When PtNi3Ge2Si2 (Pm) (+2% [001] uniaxial strain) is calculated with GGA-PBEsol, the longest distance from Ni to its first shell of neighbours is 2.836 Å and the mean transverse strain is -0.660 %.

When NaCuCl2 (R-3m) (at the lattice parameters of NaCuBr2) is calculated with DFT-LDA, the mean electron mass is 0.32 m_e.

We ran MACE-MPA-0 (machine-learned potential) on AgCu3Au2Sn2 (Amm2) and found that its shear modulus (Hill average) is 14.58 GPa, its Young's modulus (Hill average) is 41.40 GPa, its Poisson's ratio (Hill average) is 0.419, its longitudinal speed of sound in a polycrystal is 3.073 km/s, its transverse speed of sound in a polycrystal is 1.144 km/s and its elastic Debye temperature is 149.4 K.

When NbMoN2 (P-6m2) (strained +2.25% in shear between [0001] and [1-100]) is calculated with r²SCAN, the mean distance to the nearest neighbour is 2.179 Å, the shortest distance from Nb to its first shell of neighbours is 2.198 Å and the longest distance from Nb to its first shell of neighbours is 2.249 Å.

When Fe2CoPd (P4/mmm) is calculated with MACE-MPA-0 (machine-learned potential) (remark: without LO-TO splitting), the top optical phonon is 254 cm-1.

We ran GGA-PBEsol on Ca3AlNbO7 (I4mm) and found that its energy of formation is -3.0 eV/atom.

When Li2TaNbO6 (C2) is calculated with vdW-DF, the computed band gap is 3.8 eV.

When TaNb3Se6 (Pm) (under biaxial strain of +1% in the (001) plane) is calculated with GGA-PBEsol, the density of states within about 0.2 eV of the Fermi level is 0.435 states/eV per atom, the energy relative to the unstrained cell is 1.587 meV/atom and the mean in-plane stress, positive in tension is 1.460 GPa.

When elpasolite Cs2NaInF6 is calculated with GGA-PBEsol, the Poisson's ratio (Hill average) is 0.272, the longitudinal speed of sound in a polycrystal is 3.638 km/s, the transverse speed of sound in a polycrystal is 2.037 km/s and the elastic Debye temperature is 260.3 K.

When LiAgFe2O4 (Imma) is calculated with PBE+U, the energy of formation is -1.4 eV/atom.

When Y2PbZrO6 (R32) is calculated with GGA-PBEsol, the hole mass (harmonic mean over directions) is 2.888 m_e.

When tetrataenite (NiFe) (under 3 GPa) is calculated with GGA-PBEsol, the change in volume is -1.435 %.